crystal & system & functional & remark & result \\
\hline
OH- and NH-terminated β-Si$_{3}$N$_{4}$(0001) (6.0 OH/nm², 6.0 NH/nm²) & reaction O-H* + Hf(NMe2)4 → O-Hf(NMe2)3* + HNMe2 (Hf(NMe2)4 = tetrakis(dimethylamido)hafnium) at a full inhibitor layer of (dimethylamino)trimethylsilane (bound by SiMe3(NMe2) + H* → SiC3H9* + C2H7N; 2.0 per nm²), less one molecule per cell,, 1.50 nm² supercell, gas pressure 10 Pa & transition-state theory on ωB97M-V//r²SCAN+rVV10 & not checked against measurements; from a constrained structure, not a true saddle; the slab has a lower form; with estimated vibrations & log10 of the site-normalized net reaction rate in s⁻¹ at 150 °C, with competing channels neglected 4.1; log10 of the site-normalized net reaction rate in s⁻¹ at 250 °C, with competing channels neglected 4.1; log10 of the site-normalized net reaction rate in s⁻¹ at 350 °C, with competing channels neglected 4.0 \\
amorphous SiO$_{2}$ surface bearing 4.1 OH groups per nm² & reaction O-[C4H12NSi]* + AlMe3 → O-AlMe2* + [C4H12NSi]Me (AlMe3 = trimethylaluminium) at a full inhibitor layer of bis(dimethylamino)dimethylsilane (bound by SiMe2(NMe2)2 + H* → SiC4H12N* + C2H7N; 2.1 per nm²), less one molecule per cell,, 1.45 nm² supercell, gas pressure 10 Pa & transition-state theory on ωB97M-V//r²SCAN+rVV10 & not checked against measurements; one patch of a glass that a learned potential made; the reference layer relaxed to a lower form; the slab has a lower form; with estimated vibrations & log10 of the site-normalized net reaction rate in s⁻¹ at 150 °C, with competing channels neglected -12.2; log10 of the site-normalized net reaction rate in s⁻¹ at 250 °C, with competing channels neglected -9.7; log10 of the site-normalized net reaction rate in s⁻¹ at 350 °C, with competing channels neglected -8.1 \\
bare Ru(0001) surface & reaction benzotriazole → C6H4N3* + H* (by C-H scission), 1.01 nm² supercell, gas pressure 10 Pa & transition-state theory on optB88-vdW//r²SCAN+rVV10 & r2SCAN+rVV10 missed its lab check on sticking probabilities; assumes that the H is carried off; with estimated vibrations & log10 of the site-normalized net reaction rate in s⁻¹ at 150 °C, with competing channels neglected 3.8; log10 of the site-normalized net reaction rate in s⁻¹ at 250 °C, with competing channels neglected 4.3; log10 of the site-normalized net reaction rate in s⁻¹ at 350 °C, with competing channels neglected 4.3; log10 of the site-normalized net reaction rate in s⁻¹ at 450 °C, with competing channels neglected 4.3 \\